DFT results

Task: estimate the B2GP-PLYP-D3(BJ)//ωB97X-D3(BJ) result for electron ionization of gaseous CoF(CO)3 with neutral loss of CoF(CO)2 to leave CO⁺ and 2 free electrons (remark: not checked against measurements; a ground state's spin is unsure; spin-contaminated).
Answer: thermodynamic energy threshold E_thr at 0 K 15.01 eV

Q: What does PBE0-D3(BJ)//ωB97X-D3(BJ) give for the gas-phase DEA channel Fe(C2H4)(CO)3 + e⁻ → Fe(C2H4)(CO)2⁻ + CO (remark: not checked against measurements; a ground state's spin is unsure)?
A: The thermodynamic energy threshold E_thr at 0 K is -0.29 eV.

Task: estimate the ωB97M-V//ωB97X-D3(BJ) result for the gas-phase ion-pair formation e⁻ + PMe2(OtBu) → PMe(OtBu)⁺ + CH3⁻ + e⁻ (remark: not checked against measurements).
Answer: thermodynamic energy threshold E_thr at 0 K 9.68 eV

Q: What does r2SCAN-D4//ωB97X-D3(BJ) give for the gas-phase dissociative ionization e⁻ + Ru(CO)3(NMe3) → Ru(CO)3 + NMe3⁺ + 2 e⁻ (remark: not checked against measurements)?
A: The thermodynamic energy threshold E_thr at 0 K is 9.11 eV.

Task: estimate the B2GP-PLYP-D3(BJ)//ωB97X-D3(BJ) result for the gas-phase ion-pair formation e⁻ + MoBr3 → MoBr2⁺ + Br⁻ + e⁻ (remark: not checked against measurements).
Answer: thermodynamic energy threshold E_thr at 0 K 8.50 eV

Q: What does PBE0-D3(BJ)//ωB97X-D3(BJ) give for the gas-phase dissociative ionization e⁻ + CoCl2(PMe3) → CoCl(PMe3)⁺ + Cl + 2 e⁻ (remark: not checked against measurements)?
A: The thermodynamic energy threshold E_thr at 0 K is 10.53 eV.

Task: estimate the B2GP-PLYP-D3(BJ)//ωB97X-D3(BJ) result for the gas-phase ion-pair formation e⁻ + n-C6H14 → CH3CHCH2CH2CH2CH3⁺ + H⁻ + e⁻ (parent molecule: hexane) (remark: not checked against measurements).
Answer: thermodynamic energy threshold E_thr at 0 K 10.55 eV

Q: What does B2GP-PLYP-D3(BJ)//ωB97X-D3(BJ) give for the gas-phase dissociative ionization e⁻ + AlMe2(NHtBu) → AlMe(NHtBu)⁺ + CH3 + 2 e⁻ (remark: not checked against measurements)?
A: The thermodynamic energy threshold E_thr at 0 K is 9.32 eV.

Task: estimate the CCSD(T)//ωB97X-D3(BJ) result for the gas-phase dipolar dissociation e⁻ + Zn(OH) → Zn⁺ + OH⁻ + e⁻ (remark: not checked against measurements).
Answer: thermodynamic energy threshold E_thr at 0 K 9.44 eV

Task: estimate the r2SCAN-D4//ωB97X-D3(BJ) result for the gas-phase dissociative ionization e⁻ + TiMeF3 → TiF3⁺ + CH3 + 2 e⁻ (remark: not checked against measurements).
Answer: thermodynamic energy threshold E_thr at 0 K 11.58 eV

Q: What does r2SCAN-D4//ωB97X-D3(BJ) give for the gas-phase dissociative ionization e⁻ + ZrCl4(C2H4) → ZrCl3(C2H4) + Cl⁺ + 2 e⁻ (remark: not checked against measurements)?
A: The thermodynamic energy threshold E_thr at 0 K is 16.93 eV.

Task: estimate the ωB97M-V//ωB97X-D3(BJ) result for the gas-phase dissociative electron attachment e⁻ + Sn(OH)(OiPr) → Sn(OH) + OiPr⁻ (remark: not checked against measurements).
Answer: thermodynamic energy threshold E_thr at 0 K 1.84 eV